low-density amorphous structure of InGaZnO4 at 5.53 grams per cubic centimetre, Ga atom (neighbours O at 1.80, 1.81, 1.84 and 1.95 Å; nearest metal Zn at 3.06 Å; 2.32 Å from the defect) at interstitial H (charge +1; as a hydroxyl; nearest metals Ga at 2.3 Å, Zn at 2.6 Å, Zn at 2.9 Å, Zn at 3.6 Å and Zn at 3.6 Å)
functional: r²SCAN
remark: not checked against measurements; a learned potential made the glass; includes a lasting rearrangement of the glass; without the cell's charged background, about 0.2 eV higher per unit of positive charge; with the core hole its sign may differ
initial-state gallium 1s core-electron binding energy minus its mean value in the film without defects: -0.14 eV
Ga 1s binding energy shift without final-state effects, relative to the same atom in the absence of the defect: 0.53 eV